DFT results

1. Hf2Zr2Se5Te3 (Pm): DFT-r2SCAN DOS near EF (about ±0.4 eV) 0.162 states/eV per atom
2. CoPdNi2Si8 (Cm), -0.8% biaxial strain in the (001) plane: DFT-PBEsol DOS near EF (about ±0.4 eV) 0.221 states/eV per atom, strain energy per atom 1.103 meV per atom, average in-plane stress (σxx + σyy)/2 (tensile > 0) -1.509 GPa
3. trivanadium tetrasulfide (V3S4) (P63/m), +1.6% uniaxial strain along [11-20]: WC DOS near EF (about ±0.4 eV) 0.593 states/eV per atom
4. ZrTi2NbSi8 (Pm), +2% uniaxial strain along [100], other dimensions held: DFT-r2SCAN DOS near EF (about ±0.4 eV) 0.339 states/eV per atom, strain energy per atom 4.730 meV per atom, uniaxial stress (+ tensile, − compressive) 5.046 GPa